Computed values

We ran G0W0 from r2SCAN (with r2SCAN's spin-orbit coupling added) on chalcopyrite ZnGeP2 (I-42d) and found that its computed Eg,dir − Eg (G0W0+SOC) is 0.11 eV. When BaMgSbF (P4/nmm) is calculated with G0W0 from r2SCAN (with r2SCAN's spin-orbit coupling added), the computed Eg,dir − Eg (G0W0+SOC) is 0.00 eV. We ran G0W0 from r2SCAN (with r2SCAN's spin-orbit coupling added) on MgCdSe2 (P-4m2) and found that its computed Eg,dir − Eg (G0W0+SOC) is 0.00 eV. We ran G0W0 from r2SCAN (with r2SCAN's spin-orbit coupling added) on RbInTe₂ (I4/mcm) and found that its computed Eg,dir − Eg (G0W0+SOC) is 0.49 eV. When MgBeSn2As4 (I-4) is calculated with G0W0 from r2SCAN (with r2SCAN's spin-orbit coupling added), the computed Eg,dir − Eg (G0W0+SOC) is 0.00 eV. When chalcopyrite zinc silicon arsenide (I4̄2d) is calculated with G0W0 from r2SCAN (with r2SCAN's spin-orbit coupling added), the computed Eg,dir − Eg (G0W0+SOC) is 0.00 eV. When zinc-blende ZnTe is calculated with G0W0 from r2SCAN (with r2SCAN's spin-orbit coupling added), the computed Eg,dir − Eg (G0W0+SOC) is 0.00 eV. We ran G0W0 from r2SCAN (with r2SCAN's spin-orbit coupling added) on ordered ZnSe₀.₈S₀.₂ (R3m) and found that its computed Eg,dir − Eg (G0W0+SOC) is 0.00 eV.